RbKZn2P2 (P-3m1), (11-20) surface, 8.1 Å film by r2SCAN -> surface energy γ 0.5 J m⁻²
PdTa2 (Fmmm, no. 69), neutral vacant Ta site, 27-atom supercell by HSE06 -> density of states N(E) averaged over approximately E_F ± 0.4 eV 0.607 states/eV per atom
Mg8YZn4 (C2/m), neutral Y vacancy, 52-atom cell, from the pure elements by r2SCAN-L (remark: doubtful: it includes the strain energy of another functional's geometry) -> formation energy E_f 2.2 eV
In2Ga2AlN5 (C2), (100) surface, 11.1 Å film by r2SCAN -> EA 3.7 eV
Co7V (Fm-3m, no. 225) by AM05 (remark: doubtful) -> density of states N(E) averaged over approximately E_F ± 0.4 eV 1.227 states/eV per atom, spin polarization P close to the Fermi level -46.97 %, maximum atom-resolved spin moment 1.745 μ_B
SnZnCu2Se3Te (Cm, no. 8), Zn-site Mg, on 1 of 4 sublattice sites by PBEsol -> substitution energy E_sub -0.9 eV
Pt3S2Se2Te2 (P3m1, no. 156) by r2SCAN+D3(BJ) -> density of states N(E) averaged over approximately E_F ± 0.4 eV 0.258 states/eV per atom
ZnRhY6 (C2/m, no. 12) by HSEsol -> density of states N(E) averaged over approximately E_F ± 0.4 eV 0.956 states/eV per atom